First-principles data

## Hf2V2C3 [I4/mmm]
SevenNet-0 (machine-learned potential) results
formation energy: -0.50 eV/atom

## PtZn2In [I-4m2]
DFT (PBEsol) results
formation energy: -0.26 eV/atom